Calculations on a neutral V(In) center (site 2 of 2) in cubic In2O3 (In-rich limit, 40-atom supercell) with DFT-PBEsol (remark: doubtful: it includes the strain energy of another functional's geometry) yield a formation energy of 9.02 eV.